Ca₂PCl (space group I4₁/amd, #141) was studied in r2SCAN+rVV10, where its theoretical density equals 2.47 g/cc, its ΔE vs. competing phases equals -32 meV per atom and its cohesion energy equals 4.30 eV per atom.
LiGe₂N₃ (space group Cc, #9) was studied in r2SCAN meta-GGA, where its V/N equals 11 Å3/atom.